Computed values

compound, space group, system, theory, remark, result
bare RuAl(110), -, "ordered monolayer of the carboxylic acid C13H26O2 (R-COOH → RCOO* + ½ H2, R = dodecyl), 3.99 molecules per nm², 1 per cell", rev-vdW-DF2, r2SCAN+rVV10's magnetism here may be an artefact, N_gauche in the tails 0 per cell; avg. no. of bonds to substrate 2 per molecule; mean O_ads–Ru_surf bond length 2.12 angstrom
the reaction HI* → H* + I* on Al-terminated Al3Ta(110) precovered with 6.5 I per nm², -, 1.4 nm² cell, rev-vdW-DF2, "this method missed its lab check on clean surfaces' barriers; the surface itself rearranges; the layer rearranges into a lower form than its reference; the layer rearranges into a higher form than its reference, and a lower one may exist; an adsorbed state may be short-lived; the layer has a lower arrangement that the search missed; the products may have a lower form, or attract", "Ea,rev (from separately adsorbed products) 0.98 eV"
amorphous GaZnO_x (Ga/Zn = 1/1), -, "O atom (bonded to 1 Ga and 2 Zn; 3.39 Å from the defect) at an O vacancy (charge 0; the missing O was bonded to 2 Ga and 1 Zn; nearest metals Ga at 1.5 Å, Ga at 1.7 Å, Ga at 3.5 Å, Ga at 3.6 Å and Zn at 3.6 Å)", LAK on r2SCAN geometries, such values missed their lab check; a learned potential made the glass; includes a lasting rearrangement of the glass, ¹⁷O C_Q 4.19 MHz
the aqueous cleavage of the Si-N bond of Si(NHSiH3)2(NH2)-NH2 (a cluster model of silicon nitride) by H3PO4 with H3O⁺, -, "3 further explicit waters, etchant at 1 mol/L, its parts already together, associative path", ωB97M-V/SMD//B3LYP-D4, this method missed its lab check, relative electronic energy of the pre-reactive complex (separated reactants set to zero) -98.8 kJ/mol; electronic energy of the first transition state (Si-O bond formation) relative to the separated reactants -94.4 kJ/mol; electronic energy change on forming the intermediate adduct from the isolated reactants -176.2 kJ/mol; electronic energy change from the isolated reactants to transition state 2 (Si-N bond dissociation) -138.1 kJ/mol; E_elec(PC) rel. to isolated reactants -200.3 kJ/mol
HfZrO4, Pc, "interstitial N, net spin 1 μB at charge 0 and 0 μB at charge -1", DD-r2SCAN, one vibration describes it poorly; the host also self-traps holes; such values missed their lab check, luminescence band width at 0 K for capture of a hole by the defect with charge -1 0.54 eV
bare Ir(111) slab, -, "surface Ir atom (bonded to H and 9 Ir; level with the adsorbate-free surface's top heavy atom; one of 3 alike) beside the adsorbed product of the step OMe* → H2C=O* + H* (earlier: OMe is adsorbed alone), coverage 0.98 per nm²", r2SCAN on r2SCAN+rVV10 geometries, the product may have lower forms, "ground-state Bader charge of Ir -0.03 e; Bader atomic charge q(Ir) in the core-hole final state, hole charge counted -0.18 e"
InP, F-43m, "S on P's site at the In core of the perfect 60° dislocation, Burgers vector 1/2⟨110⟩, line along ⟨110⟩, glide plane (111), core structure: glide set, with a 5/7 ring and a single period, one defect per 16.7 Å of line", HSE06 on r2SCAN geometries, "the same calculation in r2SCAN missed its lab check in Si; includes the potential of a charged line, which depends on the cell", "defect–dislocation binding energy at EF = EV + 0.24 eV, positive for attraction 0.18 eV; defect–dislocation binding energy at EF = EV + 1.2 eV, positive for attraction 0.28 eV"
"SiHCl3* → SiHCl2* + Cl* on tetragonal MoSi2(112), Si-terminated, 2.4 (CH3)3CN nm⁻² precoverage", -, 1.65 nm² cell, RPBE//rev-vdW-DF2, "the barrier may be too low, as DFT didn't follow the whole path", ETS relative to the gas-phase reactant 2.67 eV
H elimination from adsorbed SiH2I2 to adsorbed SiHI2 on Si-terminated PtSi(011) (lattice axes b < a < c) carrying 10.1 F/nm², -, 1.58 nm² cell, harmonic transition-state theory on optB88-vdW//rev-vdW-DF2, "the same calculation in rev-vdW-DF2 missed its lab check on clean surfaces' barriers; the surface itself rearranges; the layer rearranges into a lower form than its reference; an adsorbed state may be short-lived; it may split as it lands; the layer has a lower arrangement that the search missed; counts from the reactant's rearranged layer; the top may be too high, as its layer is in a higher form than the reactant's; may include a further rebuilding of the surface", log10(kf/s⁻¹) at 200 °C 8.5; log10(kf/s⁻¹) at 300 °C 9.0; log10(kf/s⁻¹) at 400 °C 9.4
bixbyite In2O3, "Ia-3, #206", "Se dopant on an O site (Se_O), charge +1, spin 1/2, about C1 symmetry, nucleus: Se with 1 O at 2.36 Å and 4 In at 2.42 to 2.90 Å, part of the defect and with the most spin", PBEsol on HSE06 geometries, this charge is never the stable one, site spin magnetisation (Voronoi-cell integration) 0.372 electrons
Na-In co-doped wurtzite ZnO with 25% Na and 25% In on the cation sites, -, "stress-free, one quasi-random Zn24Na12In12O48 cell, single domain", r2SCAN+rVV10, -, clamped-ion elastic constant C33 231 GPa
amorphous InGaO_x (In/Ga = 2/1), -, "O atom (neighbours Ga at 1.97 Å (which has 4 O), Ga at 2.10 Å (5 O), In at 2.12 Å (6 O), In at 2.23 Å (7 O); 1.89 Å from the defect) at an O vacancy (charge +2; the missing O was bonded to 2 In and 1 Ga; nearest metals Ga at 2.0 Å, In at 2.3 Å, In at 2.5 Å, Ga at 2.7 Å and In at 3.0 Å)", LAK on r2SCAN geometries, such values missed their lab check; a learned potential made the glass, ¹⁷O C_Q 1.65 MHz; EFG asymmetry parameter η 0.80
monoclinic O2Zr, "P2_1/c, #14", "Mg–Ta defect pair (Mg_Zr–Ta_Zr), charge 0, spin 1/2, about C1 symmetry, nucleus: O with 3 Zr at 2.06 to 2.22 Å, 2.64 Å from the atom with the most spin", r2SCAN on HSE06 geometries, this charge is never the stable one, ¹⁷O quadrupolar coupling constant CQ -1.61 MHz; site spin magnetisation (Voronoi-cell integration) 0.080 electrons
"hydroxylated anatase TiO2(001), with 4.7 terminal OH per nm²", -, "Cl atom (bonded to Hf) of intact adsorbed HfCl4, coverage 0.78 per nm²", PBEsol ΔSCF on r2SCAN+rVV10 geometries, "its lab check passed, but had no case like this; the real surface's full reconstruction is left out", BE(Cl 2p3/2) relative to E_vac of the surface prior to adsorption (single-line experimental calibration) 204.13 eV
"As dangling bond (backed by one Al, one Ga and one In) with added Br near the interface of Al2O3 on As-terminated In0.5Ga0.5As(001)", -, "0.8 Å into the In0.5Ga0.5As from interface 2, the lower As-terminated (001) face of In0.5Ga0.5As against Al2O3", hybrid DFT (HSE06), "one site in one model; the carrier is trapped on other atoms nearby; the site was built around H, so may be tight; a lower structure may be missing; the passivant also bonds to other atoms; a nearby site is lower; a lower state of another sort isn't counted; not checked against measurements", "detachment energy of bromine as a free atom, with the charge state staying at 0 1.67 eV"
amorphous In-Zn oxide (In:Zn = 2:1), -, "In atom (neighbours O at 2.04, 2.09, 2.15 and 2.38 Å; H at 1.80 Å; nearest metal In at 3.29 Å; 1.68 Å from the defect) at an O vacancy holding one H (charge +1; as H on metal; the missing O was bonded to 3 In; nearest metals In at 1.7 Å, In at 2.0 Å, In at 3.3 Å, Zn at 3.5 Å and In at 3.6 Å)", HSE06 on r2SCAN geometries, "such values missed their lab check, which had only other elements; a learned potential made the glass; includes a lasting rearrangement of the glass", ¹¹⁵In C_Q -187 MHz; EFG asymmetry parameter η 0.20
dimerized Si(100)-(2×1) with one terminal Si-Cl bond per dimer atom, -, "etch step (*Si)2(*SiCl)CCl + HCl(g) → (*Si)2CHCl + *SiCl2 (HCl breaking the C-Si dimer bond; C in place of the reacting Si atom), 1.18 nm² cell", rev-vdW-DF2//r2SCAN+rVV10, not checked against measurements, E_ads of the reactant (negative if bound) -0.14 eV; E(product) − E(separated reactants) -1.26 eV
InN (space group P6_3mc) doped with 8.9×10²⁰ cm⁻³ of Se replacing 2.78% of the N atoms, -, "periodic array of neutral dopants, at the undoped r2SCAN lattice, no spin-orbit coupling", LAK on r2SCAN geometries, not checked against measurements, calculated host bandgap before doping 0.349 eV
CuI, "F-43m, #216", "in tension along [110], other stresses relaxed", RPBE, -, Cauchy stress at 1% tensile strain 0.38 GPa; Cauchy stress at 2.5% tensile strain 0.90 GPa; Cauchy stress at 5% tensile strain 1.73 GPa; Cauchy stress at 7.5% tensile strain 2.41 GPa; Cauchy stress at 10% tensile strain 2.90 GPa; Cauchy stress at 12.5% tensile strain 3.21 GPa
amorphous 3:2:1 indium-gallium-zinc oxide, -, "Ga atom (with a share of the trapped electrons; neighbours O at 1.88, 1.91 and 1.98 Å; nearest metal In at 2.63 Å; 1.59 Å from the defect) at an O vacancy holding one H (charge -1; as H on metal; the missing O was bonded to 2 In, 1 Ga and 1 Zn; nearest metals Ga at 1.6 Å, In at 2.1 Å, In at 2.2 Å, Zn at 2.9 Å and Zn at 3.0 Å)", DFT (r2SCAN), "a learned potential made the glass; it may ionize in a larger cell; metals trap two of the electrons, and in HSE06 such forms are almost never as stable as charge +1", s-electron gain inside the atomic sphere vs. the same atom with no defect 0.14
amorphous In-Zn oxide (In:Zn = 1:2), -, O atom (of those within 4 Å) whose 1s level changes most at an O vacancy holding one H (charge +1), LAK on r2SCAN geometries, such values missed their lab check; a learned potential made the glass; some sites include a lasting rearrangement of the glass, "mean magnitude of the ¹⁷O quadrupolar coupling constant C_Q over 21 sites 2.90 MHz; unsigned ¹⁷O QCC (C_Q), min. over 21 sites 1.18 MHz; ¹⁷O C_Q magnitude (max of 21 sites) 5.23 MHz; SD (1σ) of abs(C_Q) for ¹⁷O over 21 sites 1.33 MHz; ¹⁷O NMR quadrupolar coupling magnitude abs(C_Q), averaged over the 4 sites with 2 O–In and 1 O–Zn bonds each 4.57 MHz; ¹⁷O NMR quadrupolar coupling magnitude abs(C_Q), averaged over the 7 sites with 2 O–In and 2 O–Zn bonds each 2.07 MHz"
hydroxylated (0001) slab of wurtzite ZnO (bridging OH: 5.6 nm⁻²), -, "N atom (in C4H13N2OSn; bonded to 2 C and Sn) of the adsorbed product of the step O-Sn(NMe2)3* + H2O → O-Sn(NMe2)2(OH)* + HNMe2 (earlier: Sn(NMe2)4 binds at O-H and loses NMe2 as HNMe2), coverage 0.92 per nm²", r2SCAN on r2SCAN+rVV10 geometries, the slab has an unscreened polarization field; the product may have lower forms, "ground-state Bader charge of N -1.26 e; Bader atomic charge q(N) in the core-hole final state, hole charge counted -1.18 e; increase in the adsorbate's Bader electron population with the core hole (an overestimate of the charge transfer) 0.26"
H2* + Cl* → HCl* + H* on Al/Co-terminated CoAl(110) with a Cl precoverage of 7.7 per nm², -, 0.91 nm² cell, harmonic transition-state theory on rev-vdW-DF2, this method missed its lab check on clean surfaces' barriers; DFT didn't follow the whole path, "log10 of the reverse rate constant in s⁻¹ at 300 °C, per site at unit coverages 6.3"
amorphous GaZnO_x (Ga/Zn = 1/2), -, "Zn atom (bonded to 4 O; 3.34 Å from the defect) at an O vacancy holding one H (charge -1; as H on metal; the missing O was bonded to 1 Ga and 3 Zn; nearest metals Zn at 1.8 Å, Zn at 1.9 Å, Ga at 2.3 Å, Zn at 2.4 Å and Zn at 3.3 Å)", DFT (r2SCAN), "such values missed their lab check; a learned potential made the glass; metals trap two of the electrons, and in HSE06 such forms are almost never as stable as charge +1; includes a lasting rearrangement of the glass", ⁶⁷Zn NMR quadrupolar coupling parameter C_Q -18.5 MHz; EFG asymmetry parameter η 0.51
acetylacetonate release RhO(acac)* → RhO* + acac* on rhodium (100), -, acac: acetylacetonate, r2SCAN+rVV10//rev-vdW-DF2, this method puts whole depositions too far uphill, reaction energy with each species adsorbed separately 0.36 eV
"near-interfacial V_O defect with one N atom added, a-La2O3 on a-SiO2", -, 0.5 Å into the amorphous La2O3 from interface 1, hybrid DFT (HSE06), one site in one model, "total spin magnetization in charge state +2 1 Bohr magnetons; d_min of the N atom (bond to O, q = +2) 1.333 angstrom; IAO-based partial atomic charge on N at total charge +2 -0.41 e; max. Hirshfeld spin per atom (N, q = +2) 0.52 Bohr magnetons"
HfSiO4, I41/amd, "Al on Si's site next to interstitial H, charge -1, spin 1/2, about C1 symmetry, nucleus: O with 1 Si at 1.64 Å and 2 Hf at 2.15 to 2.19 Å, 2.1 Å from the atom with the most spin", r2SCAN on HSE06 geometries, this charge is never the stable one, ¹⁷O quadrupolar coupling constant CQ -2.69 MHz; site spin magnetisation (Voronoi-cell integration) 0.051 electrons
NTa, "P-6m2, #187", "Be dopant on a Ta site (Be_Ta), rich limits set by the pure elements or spontaneous vacancies, ignoring other compounds", DFT (r2SCAN), not checked against measurements, "solution energy of Be under Ta-rich conditions, relative to bulk Be 3.69 eV; solution energy of Be under N-rich conditions, relative to bulk Be 1.04 eV"
Si0.5Ge0.5(100)-(2×1) at 1 ML H coverage (one H on each dimer atom), -, "band of the symmetric C-H stretch of CH3 bonded to N (2 modes per cell) at the reacting site after the step Si-H* + Hf(NEtMe)4 → Si-Hf(NEtMe)3* + HNEtMe, 1.2 nm² cell", r2SCAN+rVV10, one random arrangement of the alloy; the product may have lower forms, intensity-weighted harmonic frequency ΣI_iω_i/ΣI_i 2926 cm^-1; anharmonic frequency (Morse estimate) 2790 cm^-1; harmonic frequency ω of the deuterated analog (D for H) 2100 cm^-1
monoclinic HfO2, "P2_1/c, #14", "Nb–H defect pair (Nb_Hf–H_i), charge +1, spin 1/2, about C1 symmetry, nucleus: O with 1 H at 1.91 Å, 1 Nb at 2.05 Å and 2 Hf at 2.08 to 2.14 Å, 2.05 Å from the atom with the most spin", PBEsol on HSE06 geometries, -, Fermi contact hyperfine coupling a_iso of ¹⁷O 3.56 MHz; electron–nuclear dipolar coupling constant T for ¹⁷O (A∥ = A_iso + 2T) -3.84 MHz; ¹⁷O quadrupolar coupling constant CQ -1.45 MHz; site spin magnetisation (Voronoi-cell integration) 0.036 electrons
2H-S2W, -, "Cl–Mo defect pair (Cl_S–Mo_W), 2H polytype, at the measured lattice, charge +1", DFT (r2SCAN), -, average Bader charge of 2 S atoms 4.6 Å from the defect center -0.65 e
amorphous In-Zn oxide (In:Zn = 5:1), -, "O atom (bonded to 4 In; 3.50 Å from the defect) at interstitial H (charge -1; as H on metal; nearest metals In at 1.9 Å, In at 2.0 Å, In at 2.9 Å, In at 3.1 Å and In at 3.3 Å)", DFT (r2SCAN), "not checked against measurements; a learned potential made the glass; usually not the lowest form at this charge; includes a lasting rearrangement of the glass; without the cell's charged background, about 0.2 eV higher per unit of positive charge; with the core hole its sign may differ", "O 1s binding energy shift in the initial-state approximation, relative to the O mean in the pristine film -0.25 eV; initial-state O 1s core-level binding energy shift relative to the same atom in the defect-free structure -0.03 eV"